Computed values

crystal, symmetry, system, method, result
TiLiO2(100) surface, "I4_1/amd, No. 141", 8.1 Å thick layer, MACE-MPA-0 (machine-learned potential), surface energy 0.62 J m⁻²
Sn3Sc, "P6_3/mmc, No. 194", -, r2SCAN, a-axis length 6.302 Å; lattice constant c 5.732 Å; volumetric mass density 6.757 g/cc; average nearest-neighbor distance ⟨dNN⟩ 3.118 Å; separation of the closest pair of atoms 3.107 Å